First-principles data

Calculations on a H interstitial (H$_{i}$) in ilmenite-type TiSnO$_{3}$ with the study of a defect in HSE06 (with r2SCAN+rVV10's lattice and size correction) yield a defect acceptor ionization energy E$_{A}$ − E$_{V}$ calculated with HSE06 of 1.65 eV, a deepest defect level from the nearest band edge (HSE06) of 0.71 eV, an E$_{C}$ − E$_{D}$ of interstitial hydrogen (HSE06) of 0.71 eV and a HSE06 ΔE$_{form}$(H_i, q = +1) at the top of the valence band with the chemical potential taken from H$_{2}$ gas of 0.11 eV.
Calculations on a H interstitial (H$_{i}$) in Sr$_{3}$LaAlNb$_{4}$SiO$_{14}$ (space group P2$_{1}$) with a hydrogen-like model (on r2SCAN's band mass) (remark: a hydrogen-like estimate) yield a defect acceptor ionization energy E$_{A}$ − E$_{V}$ calculated with HSE06 of 0.07 eV and a deepest defect level from the nearest band edge (HSE06) of 0.07 eV.
With the study of a defect in HSE06 (with r2SCAN+rVV10's lattice and size correction), we obtain for Y on Hg's site in HgSnF6 (space group R-3) a defect acceptor ionization energy E$_{A}$ − E$_{V}$ calculated with HSE06 of 4.56 eV.
With the study of a defect in HSE06 (with r2SCAN's lattice and size correction), we obtain for a substitutional Ga impurity at the Sn site (GaSn) in ZnBeSnSiN$_{4}$ (space group Pc) a defect acceptor ionization energy E$_{A}$ − E$_{V}$ calculated with HSE06 of 0.51 eV and a deepest defect level from the nearest band edge (HSE06) of 0.51 eV.